Simulation summary

- rhombohedral ordered Mg0.2Cd0.8S [R3m, No. 160], Mn incorporated on the Mg sublattice (MnMg): r2SCAN+rVV10 with HSE06 band edges (remark: Its formation energy is below zero at every Fermi level, so either the crystal takes up this defect in bulk, or a competing phase that would limit it isn't listed) unpaired electron count at charge 0 5